Computed values

Within LDA, AlIrO4 (space group P21/c) is found to have a density of states within about 0.4 eV of the Fermi energy of 0.365 states/eV per atom.
The S_Te defect (site 2 of 2) in Bi3La8SeTe4 (space group R-3m) (on 1 of 8 sublattice sites) was studied in HSE06, where its density of states within about 0.4 eV of the Fermi energy equals 0.409 states/eV per atom.
Within r²SCAN+rVV10, NbRu3TaTi (space group P4mm) is found to have a density of states within about 0.4 eV of the Fermi energy of 0.681 states/eV per atom.
Within PBEsol, As2Ba6Pt (space group P-1) is found to have a density of states within about 0.4 eV of the Fermi energy of 0.765 states/eV per atom.
The Sn_In defect (site 2 of 3) in Ba2GaIn4Zn3 (space group C222) (on 1 of 12 sublattice sites) was studied in LDA, where its density of states within about 0.4 eV of the Fermi energy equals 0.365 states/eV per atom.
Ag2Pd9Pt (space group P4/mmm) was studied in r2SCAN, where its density of states within about 0.4 eV of the Fermi energy equals 1.262 states/eV per atom.
Within r2SCAN, Ge2PdZr2 (space group C2/m) is found to have a density of states within about 0.4 eV of the Fermi energy of 0.455 states/eV per atom.
C4OZr5 (space group C2/m) was studied in optB88-vdW, where its density of states within about 0.4 eV of the Fermi energy equals 0.298 states/eV per atom.
The Ni_Cu defect in As4CuHf2 (space group P-4m2) (on 1 of 4 sublattice sites) was studied in HSE06, where its density of states within about 0.4 eV of the Fermi energy equals 0.192 states/eV per atom.
Within PBEsol, a neutral Ti vacancy in Ti3Pd4 (space group R-3) (28-atom cell) is found to have a density of states within about 0.4 eV of the Fermi energy of 1.077 states/eV per atom.
Within r2SCAN, the V_In^0 defect (site 7 of 7) in AsIn7Sb6 (space group R3m) (supercell of 42 atoms) is found to have a density of states within about 0.4 eV of the Fermi energy of 0.229 states/eV per atom.
Within r2SCAN, kotulskite (PdTe) (remark: doubtful) is found to have a density of states within about 0.4 eV of the Fermi energy of 0.433 states/eV per atom.
IrRh7 (space group Fm-3m) was studied in r²SCAN+D3(BJ), where its density of states within about 0.4 eV of the Fermi energy equals 1.257 states/eV per atom.
GaSb2Ti5 (space group I4/mcm) was studied in r2SCAN, where its density of states within about 0.4 eV of the Fermi energy equals 0.809 states/eV per atom.
The V_Sc^0 defect (next to 1 Ga and 5 Te) in GaSc5Te4 (space group I4/m) (supercell of 30 atoms) was studied in PBEsol, where its density of states within about 0.4 eV of the Fermi energy equals 0.435 states/eV per atom.
Within HSE06, CrNi7 (space group P-6m2) is found to have a density of states within about 0.4 eV of the Fermi energy of 0.391 states/eV per atom, a spin polarization around the Fermi energy of -16.65 % and a highest spin magnetic moment among all atomic sites of 3.200 Bohr magnetons.
Within r²SCAN+SOC, Ni9Ti2Zr (space group R-3m) is found to have a density of states within about 0.4 eV of the Fermi energy of 0.309 states/eV per atom.
Within rVV10, Pt4S3Se4Te (space group Cm) (remark: doubtful: it relaxed to a cell whose proportions differ from the given one's by over 8%) is found to have a density of states within about 0.4 eV of the Fermi energy of 0.263 states/eV per atom.
The V_Ta^0 defect in C2HfTa (space group R-3m) (supercell of 28 atoms) was studied in PBEsol, where its density of states within about 0.4 eV of the Fermi energy equals 0.242 states/eV per atom.
B6Y (space group Pm-3m) was studied in optB88-vdW, where its density of states within about 0.4 eV of the Fermi energy equals 0.123 states/eV per atom.
The Vac_N^0 defect (next to 3 Hf and 3 Nb) in HfN4Nb2V (space group P3m1) (supercell of 32 atoms) was studied in PBEsol, where its density of states within about 0.4 eV of the Fermi energy equals 0.394 states/eV per atom.
Be substituting for Ge in Hf3Ge2 (space group P4/mbm) (1 in 12) was studied in PBEsol, where its density of states within about 0.4 eV of the Fermi energy equals 0.675 states/eV per atom.
Within HISS, NbRh2Ta5 (space group P-4m2) is found to have a density of states within about 0.4 eV of the Fermi energy of 0.427 states/eV per atom.
The V_Y^0 defect (next to 3 As, 1 P and 2 Se) in As4PSe3Y8 (space group R-3m) (supercell of 32 atoms) was studied in r2SCAN, where its density of states within about 0.4 eV of the Fermi energy equals 0.188 states/eV per atom.
Vanadium replacing titanium in NTi2Zn (space group P63/mmc) (on 1 of 16 sublattice sites) was studied in LDA, where its density of states within about 0.4 eV of the Fermi energy equals 0.567 states/eV per atom.
Within r2SCAN, the Cl_N defect (site 1 of 3) in CHfNZr (space group P3m1) (on 1 of 9 sublattice sites) is found to have a density of states within about 0.4 eV of the Fermi energy of 0.248 states/eV per atom.
Within PBEsol, Al substituting for Zn in CoPdZnO4 (space group Imma) (1 in 4) (remark: doubtful: it relaxed to a cell whose proportions differ from the given one's by over 8%) is found to have a density of states within about 0.4 eV of the Fermi energy of 0.329 states/eV per atom, a spin polarization around the Fermi energy of 10.06 %, a net spin magnetic moment per cell of 0.730 Bohr magnetons and a highest spin magnetic moment among all atomic sites of 0.392 Bohr magnetons.
A neutral B-on-Co antisite in Sc2Co6B (space group Fm-3m) (36-atom cell) was studied in HSE06, where its density of states within about 0.4 eV of the Fermi energy equals 0.293 states/eV per atom, its spin polarization around the Fermi energy equals -24.92 %, its net spin magnetic moment per cell equals 25.69 Bohr magnetons and its highest spin magnetic moment among all atomic sites equals 1.819 Bohr magnetons.
Within PBEsol, the As_Ge defect in CoGaGe (space group Pnma) (25% As doping) is found to have a density of states within about 0.4 eV of the Fermi energy of 0.578 states/eV per atom.
Within LAK, the Hg_Al defect (next to 2 Ni and 6 Ru) in Al7NiRu6 (space group R-3) (on 1 of 14 sublattice sites) is found to have a density of states within about 0.4 eV of the Fermi energy of 0.601 states/eV per atom.
Within LDA, the V_In^0 defect (next to 2 P and 2 Sb) in In6NPSb4 (space group Pmm2) (supercell of 24 atoms) is found to have a density of states within about 0.4 eV of the Fermi energy of 0.412 states/eV per atom.
Within PBEsol, the V_Ni^0 defect in Ni4PtZr (space group F-43m) (supercell of 24 atoms) is found to have a density of states within about 0.4 eV of the Fermi energy of 1.194 states/eV per atom, a spin polarization around the Fermi energy of -9.90 %, a net spin magnetic moment per cell of 1.835 Bohr magnetons and a highest spin magnetic moment among all atomic sites of 0.174 Bohr magnetons.